GaAl4As4Sb (I-4m2) by PET-OMat-S (machine-learned potential) => volume 24.9 Å³ per atom
C7H3F2N (P2_1/m), at 4 GPa by GW (G₀W₀@PBE) => calculated smallest direct gap 5.327 eV